DFT results

r2SCAN+rVV10//rev-vdW-DF2 predicts that SiBrN(CH3)2(a) → N(CH3)2(a) + SiBr(a) at the Si-terminated NbSi2(10-12) surface (remark: the same calculation in rev-vdW-DF2 missed its lab check) has an activation barrier relative to the adsorbed reactant of 0.41 eV.

rev-vdW-DF2 predicts that dissociation of adsorbed cyclo[C(CH(CH3)2)CH(O)CHC(CH2)CHCH] into cyclo[C(C(CH3)2)CH(O)CHC(CH2)CHCH]* and H* on Ru(0001) (remark: this method missed its lab check) has an activation barrier relative to the adsorbed reactant of 0.76 eV.

optB88-vdW//rev-vdW-DF2 gives formation of cyclo[CH(Si)CHCHCHCH]* and H* from cyclo[CH(SiH)CHCHCHCH]* on the NiSi(111) facet with Ni/Si termination (remark: the same calculation in rev-vdW-DF2 missed its lab check; the saddle is mainly another motion than the bond's breaking) an activation barrier relative to the adsorbed reactant of 0.55 eV.

RPBE//rev-vdW-DF2 gives the reaction Al(iPr-amd)Cl2* → Al(iPr-amd)Cl* + Cl* on Al-terminated θ-CuAl2(001) (iPr-amd: N,N'-diisopropylacetamidinate) (remark: the reactant is unbound in this method, so this means little) an activation barrier relative to the adsorbed reactant of 0.22 eV.

rev-vdW-DF2 gives the dissociation of adsorbed AlH into adsorbed Al and H on the Al-terminated RuAl(100) surface (remark: this method missed its lab check) an activation barrier relative to the adsorbed reactant of 0.68 eV.

RPBE//rev-vdW-DF2 predicts that *CH3CH2CH3 → *CH3CH2CH2 + *H on t-MoSi2(112) (tetragonal phase, Si-terminated) (remark: the reactant is unbound in this method, so this means little) has an activation barrier relative to the adsorbed reactant of 1.62 eV.

RPBE//rev-vdW-DF2 gives the reaction SiF3N(CH3)2* → N(CH3)2* + SiF3* on Si-terminated tetragonal WSi2(112) (remark: the reactant is unbound in this method, so this means little) an activation barrier relative to the adsorbed reactant of 0.76 eV.

rev-vdW-DF2 predicts that the elementary step CHNH* + * → CNH* + H* on Al3Ti(110) with Al termination (remark: this method missed its lab check) has an activation barrier relative to the adsorbed reactant of 0.99 eV.

RPBE//rev-vdW-DF2 predicts that C2H2* dissociation to 2 CH* on Rh(111) pre-covered with 15.9 Zn atoms/nm² (1.01 nm² of surface per periodic cell) (remark: the saddle has no imaginary mode on a rigid slab) has an activation barrier relative to the adsorbed reactant of 2.41 eV, an ETS − E(separately adsorbed products) of 0.35 eV and a transition-state level on the energy profile, with the gas-phase reactant as zero of 2.45 eV.

optB88-vdW//rev-vdW-DF2 gives the reaction CH3C(O)CH2O* → CH3C(CH2)O* + O* on Cu(111) (remark: the same calculation in rev-vdW-DF2 missed its lab check) an activation barrier relative to the adsorbed reactant of 0.95 eV.

rev-vdW-DF2 predicts that the reaction CH3C(CH2)CH2* → tmm* + H* on Ru/Si-terminated CsCl-type RuSi(110) (tmm: trimethylenemethane) (remark: this method missed its lab check) has an activation barrier relative to the adsorbed reactant of 1.10 eV.

r2SCAN+rVV10//rev-vdW-DF2 predicts that AlHBr(a) → AlBr(a) + H(a) on the Mo(110) facet (remark: the same calculation in rev-vdW-DF2 missed its lab check; a bond is so stretched that an adsorbate may be little more than its pieces) has an activation barrier relative to the adsorbed reactant of 0.17 eV.

r2SCAN+rVV10//rev-vdW-DF2 predicts that the elementary step Mo(NH2)* → Mo(NH)* + H* on β-Mo2N(001) (Mo/N termination) (remark: the same calculation in rev-vdW-DF2 missed its lab check) has an activation barrier relative to the adsorbed reactant of 1.41 eV.

rev-vdW-DF2 gives Ta(CO)3(a) → Ta(CO)2(a) + CO(a) at the Si-terminated TaSi2(10-12) surface (remark: this method missed its lab check) an activation barrier relative to the adsorbed reactant of 0.39 eV.

RPBE//rev-vdW-DF2 predicts that AlH3F(a) → AlH2F(a) + H(a) on the W(110) facet has an activation barrier relative to the adsorbed reactant of 0.05 eV.

r2SCAN+rVV10//rev-vdW-DF2 predicts that Ti(CH3)Cl3(a) → Ti(CH2)Cl3(a) + H(a) on TiN(100)-N/Ti (remark: the same calculation in rev-vdW-DF2 missed its lab check) has an activation barrier relative to the adsorbed reactant of 1.42 eV and a transition-state level on the energy profile, with the gas-phase reactant as zero of -2.51 eV.

r2SCAN+rVV10//rev-vdW-DF2 gives the surface reaction cyclo[C(CH2CH3)CH2CH2CH2CH2]* → cyclo[C(CH2CH3)CH2CH2CH2CH]* + H* over the Si-terminated (111) plane of CoSi2 (remark: the same calculation in rev-vdW-DF2 missed its lab check) an activation barrier relative to the adsorbed reactant of 1.07 eV.

optB88-vdW//rev-vdW-DF2 predicts that AlH(CH3)Cl(a) → AlH(CH3)(a) + Cl(a) on CoAl(110)-Al/Co (remark: the same calculation in rev-vdW-DF2 missed its lab check) has an activation barrier relative to the adsorbed reactant of 0.08 eV and a transition-state level on the energy profile, with the gas-phase reactant as zero of -2.57 eV.

rev-vdW-DF2 gives the reaction AlH(acac)* → Al(acac)* + H* on Al/Rh-terminated RhAl(110) (acac: acetylacetonate) (remark: this method missed its lab check; an earlier saddle may be higher) an activation barrier relative to the adsorbed reactant of 0.03 eV.

RPBE//rev-vdW-DF2 predicts that SiBrCl2(ads) → SiCl2(ads) + Br(ads) on C54-TiSi2(131) (Si/Ti termination, a < b < c) has an activation barrier relative to the adsorbed reactant of 0.04 eV.

r2SCAN+rVV10//rev-vdW-DF2 predicts that AlHCl2(a) → AlHCl(a) + Cl(a) on the Ir(111) facet (remark: the same calculation in rev-vdW-DF2 missed its lab check; a bond is so stretched that an adsorbate may be little more than its pieces) has an activation barrier relative to the adsorbed reactant of 0.38 eV.

rev-vdW-DF2 gives the reaction H2* → 2 H* on Si-terminated HfSi(210) (axes b < c < a) (remark: this method missed its lab check) an activation barrier relative to the adsorbed reactant of 0.58 eV and a transition-state level on the energy profile, with the gas-phase reactant as zero of 0.20 eV.

rev-vdW-DF2 predicts that the reaction Hf(NH)I* → HfNI* + H* on Hf/N-terminated HfN(100) (remark: this method missed its lab check; the program warned about an electronic state; the barrier may be too low, as DFT didn't follow the whole path) has an activation barrier relative to the adsorbed reactant of 1.07 eV.

r2SCAN+rVV10//rev-vdW-DF2 predicts that SiClN(CH3)2(a) → SiN(CH3)2(a) + Cl(a) on CoSi(100)-Co/Si (remark: the same calculation in rev-vdW-DF2 missed its lab check; the saddle has no imaginary mode on a rigid slab; an earlier saddle may be higher; the slab's lower magnetic state isn't used) has an activation barrier relative to the adsorbed reactant of 0.55 eV.